According to r2SCAN+rVV10, Mo_5 cluster on monolayer MoS2 (remark: this method missed its lab check; reactions weren't searched for, so a lower one may exist) has an energy of a form that breaks surface bonds, relative to the lowest intact form of -0.86 eV.